According to r2SCAN+rVV10, the band of the skeletal bend at Si bonded to C and three O (the higher in wavenumber of 2 such; one mode per cell) at the reacting site after the step O-H* + SiPh(OMe)3 → O-SiPh(OMe)2* + MeOH on amorphous SiO2 surface carrying 4.1 × 10¹⁴ OH/cm² (A_cell = 1.5 nm²) (remark: such values missed their lab check in r2SCAN+rVV10; one small patch, and a learned potential made the glass; the product may have lower forms; less sure, as it couples to atoms that were held) has a ν̃_harm of 770 cm^-1. According to r2SCAN+rVV10, the band of the Si-H stretch of SiH bonded to three Si (5 modes per cell) at the reacting site before the step Si-H* + SiMe3(NMe2) → Si-SiMe3* + HNMe2 on (111) face of silicon with one hydrogen atom chemisorbed on each outermost atom (A_cell = 1.2 nm²) has an ω_harm (intensity-weighted mean) of 2151 cm^-1, a Morse-estimated fundamental ν01 of 2069 cm^-1 and a ν̃_harm with H replaced by ²H of 1547 cm^-1.